Computed values

| Compound | Space group | System | Method | Surface formation energy [J/m^2] |
|---|---|---|---|---|
| gallium selenide (Ga2Se5) | #12 | (0 0 1) surface | r²SCAN+rVV10 | 0.19 |